BaSn(AsO4)2 (C2/m); the study of doping limits (r2SCAN, against HSE06's band edges); E_C − E_F at the n-type doping limit 0.58 eV
GeSeS (P2₁/c, #14); the study of doping limits (r2SCAN+rVV10, against HSE06's band edges); E_C − E_F at the n-type doping limit -0.23 eV; Fermi-level limit for hole doping, measured upward from the top of the valence band -0.05 eV
In₂MgN₂ (R-3m, #166); the study of doping limits (r2SCAN, against HSE06's band edges); E_C − E_F at the n-type doping limit -0.56 eV; Fermi-level limit for hole doping, measured upward from the top of the valence band 0.37 eV
Cd₂GeSiAs₄ (I-4, #82); the study of doping limits (r2SCAN, against HSE06's band edges); E_C − E_F at the n-type doping limit -0.235 eV; Fermi-level limit for hole doping, measured upward from the top of the valence band -0.22 eV
K2NaBP2 (C2/m); the study of doping limits (r2SCAN, against HSE06's band edges); E_C − E_F at the n-type doping limit 0.513 eV; Fermi-level limit for hole doping, measured upward from the top of the valence band 0.10 eV
Hg₄MgS₅ (I-4m2, #119); the study of doping limits (r2SCAN+rVV10, against HSE06's band edges); E_C − E_F at the n-type doping limit -0.61 eV; Fermi-level limit for hole doping, measured upward from the top of the valence band 0.14 eV
SnBaLi₂Te₄ (I-42m, #121); the study of doping limits (r2SCAN+rVV10, against HSE06's band edges); E_C − E_F at the n-type doping limit -0.05 eV; Fermi-level limit for hole doping, measured upward from the top of the valence band 0.04 eV
KC3O4N3 (C2/m); the study of doping limits (r2SCAN, against HSE06's band edges); E_C − E_F at the n-type doping limit 2.55 eV; Fermi-level limit for hole doping, measured upward from the top of the valence band 1.04 eV
Ga₂Cu₂Te₃S (C2, #5); the study of doping limits (r2SCAN, against HSE06's band edges); E_C − E_F at the n-type doping limit 0.59 eV; Fermi-level limit for hole doping, measured upward from the top of the valence band -0.28 eV; higher of the two doping limits, each measured into the gap from its band edge 0.59 eV
Bi₂LaBaS₆ (P2₁/c, #14); the study of doping limits (r2SCAN+rVV10, against HSE06's band edges); E_C − E_F at the n-type doping limit 0.18 eV; Fermi-level limit for hole doping, measured upward from the top of the valence band -0.23 eV
In₅P₃Te₃ (Pmm2, #25); the study of doping limits (r2SCAN+rVV10, against HSE06's band edges); E_C − E_F at the n-type doping limit -0.284 eV; Fermi-level limit for hole doping, measured upward from the top of the valence band -0.44 eV
NaBC (P63/mmc); the study of doping limits (r2SCAN, against HSE06's band edges); E_C − E_F at the n-type doping limit 0.87 eV; Fermi-level limit for hole doping, measured upward from the top of the valence band -0.23 eV; higher of the two doping limits, each measured into the gap from its band edge 0.87 eV
Sb₂Te₂S (R-3m, #166); the study of doping limits (r2SCAN+rVV10, against HSE06's band edges); E_C − E_F at the n-type doping limit 0.04 eV; Fermi-level limit for hole doping, measured upward from the top of the valence band -0.36 eV
Ag2GeO3 (P212121); the study of doping limits (r2SCAN, against HSE06's band edges); E_C − E_F at the n-type doping limit -0.40 eV; Fermi-level limit for hole doping, measured upward from the top of the valence band -0.37 eV
InZn₂AgTe₄ (I-42m, #121); the study of doping limits (r2SCAN, against HSE06's band edges); E_C − E_F at the n-type doping limit 0.37 eV; Fermi-level limit for hole doping, measured upward from the top of the valence band 0.21 eV
Bi₄PbTe₇ (P-3m1, #164); the study of doping limits (r2SCAN+rVV10, against HSE06's band edges); E_C − E_F at the n-type doping limit 0.17 eV; Fermi-level limit for hole doping, measured upward from the top of the valence band 0.19 eV
InGa2N3 (Cmc21); the study of doping limits (r2SCAN, against HSE06's band edges); E_C − E_F at the n-type doping limit -1.40 eV; Fermi-level limit for hole doping, measured upward from the top of the valence band 0.11 eV; higher of the two doping limits, each measured into the gap from its band edge 0.11 eV
columbite TiO₂; the study of doping limits (r2SCAN, against HSE06's band edges); E_C − E_F at the n-type doping limit -0.19 eV; Fermi-level limit for hole doping, measured upward from the top of the valence band 1.58 eV
stannite ZnCu₂SiTe₄; the study of doping limits (r2SCAN+rVV10, against HSE06's band edges); E_C − E_F at the n-type doping limit 0.692 eV; Fermi-level limit for hole doping, measured upward from the top of the valence band -0.12 eV
MgSm₂S₄ (Fd-3m, #227); the study of doping limits (r2SCAN, against HSE06's band edges); E_C − E_F at the n-type doping limit -0.79 eV; Fermi-level limit for hole doping, measured upward from the top of the valence band 0.95 eV; doping limit (lesser of n-type and p-type) -0.79 eV
Mg₂SrN₂ (P-3m1, #164); the study of doping limits (r2SCAN, against HSE06's band edges); E_C − E_F at the n-type doping limit 0.21 eV; Fermi-level limit for hole doping, measured upward from the top of the valence band 0.43 eV
Au₂Se₃O₁₀ (Cmc2₁, #36); the study of doping limits (r2SCAN+rVV10, against HSE06's band edges); E_C − E_F at the n-type doping limit -1.00 eV; Fermi-level limit for hole doping, measured upward from the top of the valence band 0.58 eV; doping limit (lesser of n-type and p-type) -1.00 eV
Y₂SrSe₄ (Pnma, #62); the study of doping limits (r2SCAN, against HSE06's band edges); E_C − E_F at the n-type doping limit -0.47 eV; Fermi-level limit for hole doping, measured upward from the top of the valence band -0.10 eV
CuPt-ordered AlGaAs₂; the study of doping limits (r2SCAN+rVV10, against HSE06's band edges); E_C − E_F at the n-type doping limit -0.26 eV; Fermi-level limit for hole doping, measured upward from the top of the valence band -0.52 eV